First-principles data

According to LDA (VWN), Sb<sub>2</sub>Se<sub>2</sub>Te [R-3m] (remark: doubtful: the gap is so narrow that the bands may be crossed or inverted) has a calculated band-gap energy of 0.07 eV. At the GGA-PBE level, LaO<sub>6</sub>Sn<sub>2</sub>Ta [C2/m] shows an average volume per atom of 16.0 A^3/atom.